First-principles data

DFT (r2SCAN) run on Al3TiY2 (R-3m, No. 166) finished: formation energy per atom = -0.49 eV atom⁻¹